Calculated properties

According to HSE06, Ba3Hf2O7 (I4/mmm) has a total magnetic moment per atom of 0.00 μB per atom. According to r2SCAN, LuMg2Cr3S8 (R-3m) has a total magnetic moment per atom of 0.00 μB per atom. At the r2SCAN level, Na2UW2O10 (P-1) shows a total magnetic moment per atom of 0.00 μB per atom. According to r2SCAN, LuIn2 (Cmmm) has a total magnetic moment per atom of 0.00 μB per atom. At the r2SCAN level, Li24PtNb7O32 (R3m) (remark: the magnetic order is undecided) shows a total magnetic moment per atom of 0.02 μB per atom. At the r2SCAN level, Sc2Si2O7 (P21/c) shows a total magnetic moment per atom of 0.00 μB per atom. At the r2SCAN level, ZrReSi (Pnma) shows a total magnetic moment per atom of 0.00 μB per atom. At the r2SCAN+U level, Cs2Cu3NiF10 (C2/m) shows a total magnetic moment per atom of 0.06 μB per atom. At the r2SCANh level, Ag24P7NSe32 (Cm) shows a total magnetic moment per atom of 0.00 μB per atom. At the LDA level, Ca2Al7 (R-3m) shows a total magnetic moment per atom of 0.00 μB per atom. According to r2SCAN, V3CrIr4 (P4/mmm) (remark: the magnetic order is undecided) has a total magnetic moment per atom of 0.00 μB per atom. At the PBEsol level, NdScSi (I4/mmm) (remark: 4f moments left out; the magnetic order is undecided) shows a total magnetic moment per atom of 0.19 μB per atom. According to r2SCAN, Mg3AuAl4(HPO4)4(PO4)4·8H2O (P1) (remark: the magnetic order is undecided) has a total magnetic moment per atom of 0.01 μB per atom. At the r2SCAN level, Sr2Pt5Cu5 (Pmmm) shows a total magnetic moment per atom of 0.00 μB per atom. According to r2SCANh, Zn7MnIn16O32 (P-43m) (remark: the magnetic order is undecided) has a total magnetic moment per atom of 0.09 μB per atom. According to r2SCAN, La2TiN3 (C2/c) has a total magnetic moment per atom of 0.00 μB per atom. According to r2SCAN, Ca2AlSnSi2O9F (P1) has a total magnetic moment per atom of 0.00 μB per atom. According to r2SCAN, Ca2ScTaO6 (P21/c) has a total magnetic moment per atom of 0.00 μB per atom. According to r2SCAN+rVV10, Zr3N2 (Fddd) has a total magnetic moment per atom of 0.00 μB per atom. According to r2SCAN, Er4Pd3Cu (Im-3m) (remark: 4f moments left out) has a total magnetic moment per atom of 0.00 μB per atom. According to HSE06, K2BaSnTe4 (I-42m) has a total magnetic moment per atom of 0.00 μB per atom. According to r2SCAN+rVV10, CrSn15Te16 (Im-3m) has a total magnetic moment per atom of 0.13 μB per atom. According to r2SCAN, B3 CaS has a total magnetic moment per atom of 0.00 μB per atom. According to r2SCAN, EuHfN2 (R-3m) has a total magnetic moment per atom of 0.00 μB per atom.